Computed values

crystal; theory; remark; log10(kd/s⁻¹) for desorption at 200 °C; log10(kd/s⁻¹) for desorption at 300 °C; log10(kd/s⁻¹) for desorption at 400 °C
AlHI₂/Mo(110); detailed balance with unit sticking on optB88-vdW//rev-vdW-DF2; "the same calculation in rev-vdW-DF2 missed its lab check on binding energies; a bond is so stretched that an adsorbate may be little more than its pieces; some starts fell apart, so it may be short-lived"; -25.1; -17.7; -12.6
SiBr3Cl adsorbed on Si-terminated hexagonal MoSi2(10-11); detailed balance with unit sticking on rev-vdW-DF2; this method missed its lab check on binding energies; 12.0; 12.8; 13.3